HSE06 ΔSCF predicts that a Si atom (bonded to 4 O at 1.60 to 1.64 Å; 7.4 Å from the defect's centre; 1.5 Å into the amorphous SiO2 from the other interface) at interstitial H (charge +1; 5.7 Å into the amorphous SiO2 from the interface) in a stack of amorphous HfO2 film on amorphous SiO2 (remark: atoms' shifts narrowly missed their lab check; one small model of the interface; the frozen core made Si's shifts 12% too large in test molecules) has a Si 2p core-electron binding energy shift (ΔCEBE), zeroed at the interior average of the amorphous SiO2 film without the defect of 0.06 eV.

r²SCAN ΔSCF on HSE06 geometries predicts that a Si atom (bonded to 4 O at 1.60 to 1.67 Å; 2.7 Å from the defect's centre; 2.4 Å into the amorphous SiO2 from the Si0.75Ge0.25/SiO2 interface at the channel's lower face) at interstitial H (charge +1; 2.8 Å into the amorphous SiO2 from the SiO2/HfO2 interface nearest the channel's lower face) in a stack of HfO2/SiO2 on strained Si0.75Ge0.25(001) lattice-matched in plane to Si (remark: atoms' shifts narrowly missed their lab check; one small model of the interface; the alloy is an ordered stand-in; the frozen core made Si's shifts 12% too large in test molecules; includes this model's interface dipole) has a Si 2p CLS vs. the mean BE in the defect-free Si0.75Ge0.25 interior of 4.99 eV.

HSE06 ΔSCF gives a Si atom (bonded to 3 Si at 2.39 to 2.44 Å; 0.0 Å from the defect's centre; 0.2 Å into the Si from the Si/SiO2 interface at the channel's upper face) at a Si dangling bond (backed by three Si) (charge -1; 0.2 Å into the Si from the Si/SiO2 interface at the channel's upper face) in a stack of film of ZrO2 on SiO2-covered Si(001) (remark: atoms' shifts narrowly missed their lab check; one small model of the interface; the frozen core made Si's shifts 12% too large in test molecules) a Si 2p binding energy shift with respect to the average in the interior of defect-free silicon of -1.24 eV.

PBEsol ΔSCF on HSE06 geometries predicts that a Si atom (bonded to 1 H at 1.49 Å and 3 Si at 2.31 to 2.53 Å; 3.9 Å from the defect's centre; 0.9 Å into the Si from the interface) at a regular Si-Si bond with added H (charge -1; 0.3 Å into the amorphous SiO2 from the interface) in a stack of SiO2/Si(001) interface (remark: atoms' shifts narrowly missed their lab check; one small model of the interface; the passivant doesn't stay bonded at the defect; the frozen core made Si's shifts 12% too large in test molecules) has a Si 2p binding energy shift with respect to the average in the interior of defect-free silicon of -0.96 eV, a silicon 2p chemical shift excluding final-state screening, referred to the average photoemission line inside the Si without the defect of -1.08 eV and a Si 2p XPS shift, screening part (ref. average peak position inside defect-free silicon) of 0.12 eV.

HSE06 ΔSCF gives a Si atom (bonded to 3 N at 1.75 to 1.79 Å and 1 Si at 2.43 Å; 1.5 Å from the defect's centre; 0.5 Å into the amorphous Si3N4 from the interface) at an O vacancy (charge 0; 0.3 Å into the amorphous Si3N4 from the interface) in a stack of SiO2 on Si3N4 (remark: atoms' shifts narrowly missed their lab check; one small model of the interface; the frozen core made Si's shifts 12% too large in test molecules) a XPS binding-energy shift of Si 2p from the same atom's defect-free value of -0.57 eV.

PBEsol ΔSCF on HSE06 geometries gives a Si atom (bonded to 1 H at 1.43 Å and 3 O at 1.60 to 1.64 Å; bonded to the added H; 3.0 Å into the amorphous SiO2 from the interface) at interstitial H (charge -1; 2.5 Å into the amorphous SiO2 from the interface) in a stack of amorphous Hf0.5Zr0.5O2 film on amorphous SiO2 (remark: atoms' shifts narrowly missed their lab check; one small model of the interface; the frozen core made Si's shifts 12% too large in test molecules; not converged with the cell's size) a XPS binding-energy shift of Si 2p from the same atom's defect-free value of -0.90 eV and a Si 2p binding-energy shift excluding final-state screening, vs. the same atom with no defect of -0.98 eV.

HSE06 ΔSCF on r²SCAN geometries predicts that the Cl_C defect in 4H-SiC (P6_3mc, No. 186) (4H polytype, charge +1, on the C site with 4 Si at 1.88 to 1.90 Å, atom: Si with 3 C at 1.84 to 1.85 Å and 3 Si at 2.48 to 2.50 Å, 2.6 Å from the defect) (remark: such values missed their lab check; the ground state's spin is unsure; the frozen core may make Si's shifts 10 to 20% too large) has a ΔEB(Si 2p) relative to the same site in the perfect lattice of -0.95 eV and a Si 2p core-level shift with respect to the site-averaged pristine bulk value of -0.97 eV.

r²SCAN ΔSCF gives Si on Y's site next to a vacancy of O in cubic Y2O3 (Ia-3) (charge +1, on the Y site with 6 O at 2.25 to 2.33 Å, atom: Si with 3 O at 1.73 to 1.74 Å, part of the defect) (remark: such values missed their lab check; the frozen core may make Si's shifts 10 to 20% too large) a Si 2p core-level binding energy shift relative to substitutional Si on the Y site in charge state +1 of -1.52 eV, an initial-state Si 2p binding-energy shift with respect to the Si_Y defect with charge +1 of -0.57 eV and a final-state component of the Si 2p CLS (vs. Si_Y with q = +1) of -0.95 eV.